Simulation summary

hydroxylated α-cristobalite SiO2(101) with 4.9 single silanols per nm², reaction O-Si(OEt)3* + H2O + H2O → O-Si(OH)(OEt)2* + EtOH + H2O (co-reactant's ligand exchange; following O-H* + Si(OEt)4 → O-Si(OEt)3* + EtOH; the grafted Si is bonded to one O of the surface), surface supercell of 1.63 nm²; HSE06-D3(BJ)//r2SCAN+rVV10 (remark: not checked against measurements); adsorption energy of both molecules together, before reaction, negative if bound -1.19 eV; reaction energy from separated reactants to separated products 0.23 eV; energy of reaction from isolated reactants to isolated products, at the best site identified 0.12 eV; reaction energy ΔE, separated reactants → adsorbed products (before desorption) -0.35 eV; energy change on desorption of both gaseous reaction products 0.57 eV
(0001) face of beta-Si3N4 carrying 6.0 NH2 sites and 6.0 NH sites per nm², band of the C-O stretch of CO bonded to Ru (the higher in wavenumber of 2 such; one mode per cell) at the reacting site after the step Ru(chd)(CO)3 → Ru(chd)(CO)2* + CO (chd = 1,3-cyclohexadiene), simulation cell of 1.5 nm²; DFT (PBEsol) (remark: the product may have lower forms); average bond length for the stretching mode 1.169 Å
gaseous 1,2,4,5-C6H2F4, name: 1,2,4,5-tetrafluorobenzene; G0W0@ωB97X-D3(BJ)//ωB97X-D3(BJ) (remark: not checked against measurements); binding energy of occupied level 17 counted down from the HOMO, degenerate levels counted once 21.5 eV; binding energy of occupied level 18 counted down from the HOMO, degenerate levels counted once 22.0 eV; binding energy of occupied level 19 counted down from the HOMO, degenerate levels counted once 24.7 eV; binding energy of occupied level 20 counted down from the HOMO, degenerate levels counted once 25.1 eV; binding energy of occupied level 21 counted down from the HOMO, degenerate levels counted once 28.0 eV; binding energy of occupied level 22 counted down from the HOMO, degenerate levels counted once 38.7 eV
OsAl [#221], Ca_Os, chemical potentials bounded by the elemental phases or spontaneous vacancy formation, competing compounds not considered; RPBE on r2SCAN geometries (remark: not checked against measurements); dissolution energy of Ca from bulk Ca (Os-rich) 2.31 eV; dissolution energy of Ca from bulk Ca (Al-rich) 1.58 eV